triclinic Cl1 P1 S5 (No. 1) was studied in r2SCAN+rVV10, where its electron DOS effective mass equals 2.2 m₀, its conduction band effective density of states Nc at 300 K equals 8.4e+19 cm⁻³, its CB1–CB2 separation equals 0.59 eV, its effective hole mass equals 2.1 m₀, its density of states effective mass of holes equals 3.3 m₀ and its Nv at 300 K equals 1.5e+20 cm⁻³.

Within r2SCAN+rVV10, NaMgSbS3 (P21/m) is found to have an electron DOS effective mass of 0.60 m₀, a conduction band effective density of states Nc at 300 K of 1.2e+19 cm⁻³, a CB1–CB2 separation of 0.08 eV, an effective hole mass of 0.74 m₀, a density of states effective mass of holes of 1.3 m₀ and a Nv at 300 K of 3.8e+19 cm⁻³.

Within r2SCAN+rVV10, LiPbPuCl6 (P-31c) is found to have an electron DOS effective mass of 11 m₀, a conduction band effective density of states Nc at 300 K of 9.3e+20 cm⁻³, an energy separation to the next conduction band of the same spin of 0.00 eV, an energy of the opposite-spin conduction band minimum above the CBM of 1.54 eV, a density of states effective mass of holes of 25 m₀ and a Nv at 300 K of 3.2e+21 cm⁻³.

monoclinic Al2 O3 (No. 13) was studied in DFT-r2SCAN, where its electron DOS effective mass equals 0.40 m₀, its conduction band effective density of states Nc at 300 K equals 6.4e+18 cm⁻³, its CB1–CB2 separation equals 0.20 eV, its effective hole mass equals 2.5 m₀, its density of states effective mass of holes equals 4.3 m₀ and its Nv at 300 K equals 2.3e+20 cm⁻³.